(010)-oriented YScO₄ surface (Cm, No. 8), 7.1 Å film by HISS (remark: doubtful: it includes the strain energy of another functional's geometry) → surface energy 1.37 J/m²
HfCoAl2 (Cmcm), (001) surface, 6.6 Å film by HISS (remark: doubtful: it includes the strain energy of another functional's geometry) → surface energy 2.43 J/m²
BeCd₄Te₅ (I4̄, No. 82), selenium at the tellurium position (next to 4 Cd), 1 in 20 by MS2 (remark: doubtful: it includes the strain energy of another functional's geometry) → substitution energy -0.36 eV
(110)-oriented BaPdS₂ surface (Cmcm, No. 63), 17.0 Å film by SevenNet-0+D3(BJ) (machine-learned potential) → surface energy 0.51 J/m²
δ′-Ti2N (I41/amd), F substituting for N, 1 in 10 by r²SCAN → density of states within about 0.4 eV of the Fermi level 0.516 states/eV per atom
Al4Co4Ni4CuAg3 (Immm) by HSE03 (remark: doubtful: it relaxed to a cell whose proportions differ from the given one's by over 8%) → calculated band gap 0.00 eV
ZrReS₄ (C2/m, No. 12) by r²SCAN (remark: doubtful: it includes the strain energy of another functional's geometry) → energy of formation -1.06 eV per atom
(100)-oriented ScRhPtIn surface (I4̄m2, No. 119), 12.8 Å film by mBEEF (remark: doubtful: it includes the strain energy of another functional's geometry) → surface energy 1.51 J/m²